Calculated properties

| formula | space group | case | theory | remark | result |
|---|---|---|---|---|---|
| YSi | Cmcm | Y-Si divacancy | r²SCAN | not checked against measurements; a lower path may exist; uses lower magnetic states in which it wasn't relaxed | migration volume (along b) -2.9 Å³; Vineyard attempt frequency (along b) 570 THz; magnitude of the saddle's imaginary frequency (along b) 4.4 THz |
| calcium monosilicide (CaSi) | Cmcm | missing Ca atom (v_Ca) | r²SCAN | not checked against measurements; uses lower magnetic states in which it wasn't relaxed | migration volume (along b) 5.3 Å³; Vineyard attempt frequency (along b) 10 THz; magnitude of the saddle's imaginary frequency (along b) 3.1 THz |
| hafnium disilicide (HfSi2) | Cmcm | missing Hf atom (v_Hf) | r²SCAN | not checked against measurements; a lower path may exist | migration volume (along c) 18.1 Å³; Vineyard attempt frequency (along c) 33 THz; magnitude of the saddle's imaginary frequency (along c) 1.3 THz |
| lutetium monosilicide (LuSi) | Cmcm | Si self-interstitial (Si_i) | r²SCAN | not checked against measurements | migration volume (along b) 9.9 Å³; Vineyard attempt frequency (along b) 4.3 THz; magnitude of the saddle's imaginary frequency (along b) 1.9 THz |
| NiSi2 | Fm-3m | Si vacancy | r²SCAN | not checked against measurements | migration volume 2.8 Å³; Vineyard attempt frequency 22 THz; magnitude of the saddle's imaginary frequency 5.2 THz |
| pentatitanium trisilicide (Ti5Si3) | P6_3/mcm | missing Si atom (v_Si) | r²SCAN | not checked against measurements; a lower path may exist; uses lower magnetic states in which it wasn't relaxed | migration volume (in the basal plane) 9.6 Å³; Vineyard attempt frequency (in the basal plane) 46 THz; magnitude of the saddle's imaginary frequency (in the basal plane) 2.3 THz |
| OsAl | Pm-3m | missing Os atom (v_Os) | r²SCAN | not checked against measurements; uses lower magnetic states in which it wasn't relaxed | migration volume 3.7 Å³; Vineyard attempt frequency 0.74 THz; magnitude of the saddle's imaginary frequency 2.5 THz |
| Cu2Al3 | P-3m1 | Al_Cu-V_Cu pair | r²SCAN | not checked against measurements; a lower path may exist | migration volume (along c) 1.9 Å³; Vineyard attempt frequency (along c) 390 THz; magnitude of the saddle's imaginary frequency (along c) 2.2 THz |
| hafnium monosilicide (HfSi) | Pnma | Hf self-interstitial (Hf_i) | r²SCAN | not checked against measurements; its lowest form is Hf on Si's site plus Si interstitial; a lower path may exist | migration volume (along a) -0.8 Å³; Vineyard attempt frequency (along a) 8.1 THz; magnitude of the saddle's imaginary frequency (along a) 1.6 THz |
| calcium disilicide (CaSi2) | R-3m | Ca_Si-V_Si pair | r²SCAN | not checked against measurements; a lower path may exist; may not be converged with the cell's size | migration volume (along c) 0.2 Å³; magnitude of the saddle's imaginary frequency (along c) 5.3 THz |
| titanium monosilicide (TiSi) | Pnma | missing Ti atom (v_Ti) | r²SCAN | not checked against measurements | migration volume (along c) 8.6 Å³; Vineyard attempt frequency (along c) 18 THz; magnitude of the saddle's imaginary frequency (along c) 4.2 THz |
| OsSi | Pm-3m | Si on Os's site paired with one Os vacancy | r²SCAN | not checked against measurements; its lowest form is 2 × Os vacancy plus Si interstitial; uses lower magnetic states in which it wasn't relaxed | migration volume 3.2 Å³; Vineyard attempt frequency 31 THz; magnitude of the saddle's imaginary frequency 1.7 THz |
| Al2Ti | Cmmm | interstitial Ti, with the a axis shorter than b | r²SCAN | not checked against measurements; a lower path may exist; may not be converged with the cell's size; uses lower magnetic states in which it wasn't relaxed | migration volume (along c) -1.0 Å³; Vineyard attempt frequency (along c) 48 THz; magnitude of the saddle's imaginary frequency (along c) 3.4 THz |
| ditantalum silicide (Ta2Si) | I4/mcm | Ta self-interstitial (Ta_i) | r²SCAN | not checked against measurements; its lowest form is Ta on Si's site plus Si interstitial | migration volume (along c) -0.2 Å³; Vineyard attempt frequency (along c) 2.8 THz; magnitude of the saddle's imaginary frequency (along c) 1.7 THz |
| Al2Sc | Fd-3m | Sc self-interstitial (Sc_i) | r²SCAN | not checked against measurements; its lowest form is Sc on Al's site plus Al interstitial; a lower path may exist | migration volume -9.6 Å³; Vineyard attempt frequency 23 THz; magnitude of the saddle's imaginary frequency 1.5 THz |
| LiAl | Fd-3m | interstitial Al | r²SCAN | not checked against measurements; its lowest form is Al on Li's site plus Li interstitial | migration volume 4.4 Å³; Vineyard attempt frequency 9.3 THz; magnitude of the saddle's imaginary frequency 1.8 THz |